DFT results

- ZnAlPS in R3m: DFT-r2SCAN number of electrons in occupied 3d states per Zn atom 10, occupied Zn 3d band center relative to the valence band maximum -6.48 eV, number of electrons in occupied 3p states per Al atom 1.7, number of electrons in occupied 3p states per P atom 4.2, occupied P 3p band center relative to the valence band maximum -2.16 eV, number of electrons in occupied 3p states per S atom 5.1
- NaLaMgWO6 in C2/m: DFT-HSE06 calculated minimum vertical gap between the valence and conduction bands 4.70 eV, calculated fundamental gap including spin–orbit effects 4.59 eV, calculated minimum vertical band gap in the presence of SOC 4.64 eV
- BaScMg2 in P4/mmm: DFT-r2SCAN 400–700 nm absorption cross section per volume of a sphere in water in the small-particle limit 30 μm²/μm³, 700–1350 nm absorption cross section per volume of a sphere in water in the small-particle limit 7.3 μm²/μm³
- Ag4GeSb3Te8 in R-3m: r2SCAN+rVV10 calculated fundamental gap including spin–orbit effects 0.00 eV
- C32H20Br4N6NiS4 in P-1: r2SCAN+rVV10 number of electrons in occupied 3d states per Ni atom 8.7, occupied Ni 3d band center relative to the valence band maximum -1.91 eV, number of electrons in occupied 2p states per C atom 2.6, occupied C 2p band center relative to the valence band maximum -6.57 eV, number of electrons in occupied 2p states per N atom 3.2, occupied N 2p band center relative to the valence band maximum -5.48 eV
- Ca2CoH5 in I4mm: DFT-r2SCAN formation energy per atom -0.6 eV/atom
- AuSb2S2 in P21/m: r2SCAN+rVV10 interband imaginary permittivity ε″ at 0.5 eV 1.6, interband imaginary permittivity ε″ at 0.75 eV 0.92, interband imaginary permittivity ε″ at 1 eV 4.3, interband imaginary permittivity ε″ at 1.25 eV 17, interband imaginary permittivity ε″ at 1.5 eV 16, interband imaginary permittivity ε″ at 2 eV 9.8
- RbTeSe in C2: r2SCAN+rVV10 CBM effective mass 0.51 m₀
- VRuP2 in Pmc21, 99Ru Mössbauer spectrum: DFT-r2SCAN δIS (Ru, rel. to Ru metal) -0.44 mm/s, quadrupolar coupling constant at the Ru nucleus 0.54 mm/s, electric field gradient Vzz at Ru 6.92 ×10²¹ V/m², η of the EFG at Ru 0.63
- La3Rh7Zn2 in R-3m: DFT-r2SCAN (remark: metallic, and in good metals electrons carry most of the heat) B/G 3.22, longitudinal sound velocity vL 4.59 km/s, transverse acoustic velocity 2.15 km/s, average sound velocity 2.42 km/s, Debye temperature 276 K, minimum phonon thermal conductivity 0.72 W/m·K
- Y3Fe2Ge3 in Cmcm: DFT-r2SCAN avg. Bader vol. (Y) 16.6 Å3, avg. Bader vol. (Fe) 16.7 Å3, avg. Bader vol. (Ge) 25.2 Å3
- ZrMo2O8 in P-3m1: GW (G0W0@r2SCAN) calculated bandgap 5.3 eV
- Cs2LiAsO4 in Cmc21: DFT-HSE06 calculated minimum vertical gap between the valence and conduction bands 5.82 eV, calculated fundamental gap including spin–orbit effects 5.82 eV
- KTa5O13 in Pbcm: DFT-r2SCAN electric field gradient Vzz at K -3.10 ×10²¹ V/m², η of the EFG at K 0.62, magnitude of the K quadrupole coupling constant 4.53 MHz, highest K NQR frequency 2.40 MHz
- CaGeTe2 in Pm: r2SCAN+rVV10 single-crystal elastic constant C11 61.5 GPa, single-crystal elastic constant C12 34.0 GPa, single-crystal elastic constant C13 6.9 GPa, single-crystal elastic constant C22 77.7 GPa, single-crystal elastic constant C23 7.7 GPa, single-crystal elastic constant C33 84.5 GPa
- Ti2PdSi2 in P4/mbm: DFT-r2SCAN Ti-3d N(EF) per eV per Ti atom 0.96, Pd-4d N(EF) per eV per Pd atom 0.21, Si-3p N(EF) per eV per Si atom 0.082
- CrGeRuO6 in P42nm: r2SCAN+U shifted to the HSE06 gap calculated excess of the optical onset over the energy gap 0.02 eV, direct absorption onset at α = 10 μm⁻¹ 1.71 eV, absorption coefficient at 589 nm from direct transitions 11 per μm, photovoltaic efficiency limit of a 0.5 μm film from direct optical transitions 32.3 %
- Ca2FeNbO6 in P21/c: r2SCAN+U effective mass of holes along c* 1.4 m₀, effective mass of holes in the b direction 5.7 m₀, mh* (∥ a) 9.2 m₀
- CdBeO2 in I-42d: r2SCAN+SOC spin-orbit-induced spin splitting in the valence band 1 meV, spin splitting ΔCB 0.00 meV
- Ta2NiP in Amm2: DFT-r2SCAN plasma frequency 3.66 eV, root-mean-square Fermi velocity 4.29 ×10⁵ m/s, electrical resistivity times electron MFP 16.6 ×10⁻¹⁶ Ω m², lowest free-carrier plasma energy 3.17 eV, maximum plasma energy ħω_p 4.20 eV, product of resistivity and electron mean free path along the most favourable axis 12.9 ×10⁻¹⁶ Ω m²
- C4H6O6 in P-1: r2SCAN+rVV10 convex hull distance ΔE_hull 125 meV atom⁻¹, crystal binding energy relative to isolated atoms 4.74 eV/atom, theoretical density 1.94 g/cc
- Pt5In in C2/m: DFT-r2SCAN K0 233 GPa
- La2AuSn8 in P4/mmm: DFT-r2SCAN DOS at the Fermi level 0.50 per eV per atom
- RbKNaCl3 in P21/m: r2SCAN+rVV10 first-neighbor distance r(Na–Cl) 2.71 Å, first-neighbor distance r(K–Cl) 3.09 Å, first-neighbor distance r(Rb–Cl) 3.27 Å